{"compound": "triclinic Mo2RuSe4", "space_group": "P-1", "method": "r2SCAN meta-GGA", "effective mass of electrons [m0]": 0.74}
{"compound": "hexagonal CuSbTe2", "space_group": "P6_3mc", "method": "r2SCAN meta-GGA", "effective mass of electrons [m0]": 0.14}